Within TASK, Zr2WGe2(100) surface (P4/mbm) (film thickness 6.8 Å) is found to have a N(E) within ~0.2 eV of E_F of 0.765 states/eV per atom.